Calculated properties

1. α-Ga₂O₃ (R-3c) with a 3.12% Sn fraction on the Ga sublattice (1.3×10²¹ cm⁻³), periodic neutral impurities, r2SCAN lattice of the undoped host, spin-orbit coupling neglected: HSE06 on r2SCAN geometries (remark: not checked against measurements) Fermi energy measured from the bottom of the conduction band 1.293 eV
2. InN (space group P6_3mc) doped with 8.9×10²⁰ cm⁻³ of Sn replacing 2.78% of the In atoms, periodic neutral impurities, r2SCAN lattice of the undoped host, spin-orbit coupling neglected: TASK on r2SCAN geometries (remark: not checked against measurements) E_F − E_C (undoped host with the same number of electrons in jellium) 1.546 eV
3. β-Ga₂O₃ (space group C2/m) doped with 3.2×10²¹ cm⁻³ Ta (8.33% substitution on the Ga sublattice), neutral dopants periodically arranged on C_s sites with 6-fold oxygen coordination, undoped lattice constants from r2SCAN, SOC omitted: LAK on r2SCAN geometries (remark: not checked against measurements; dopant states pin the Fermi level, so the carrier count is an estimate) Fermi energy measured from the bottom of the conduction band 1.522 eV
4. GaAlAs2 (P-4m2) with Si on 6.25% of the Ga sites (6.8×10²⁰ cm⁻³), ordered alloy, periodic array of neutral dopants, at the undoped r2SCAN lattice, no spin-orbit coupling: HSE06 on r2SCAN geometries (remark: not checked against measurements; the sampled k-points may miss some valleys) Fermi energy measured from the bottom of the conduction band 0.416 eV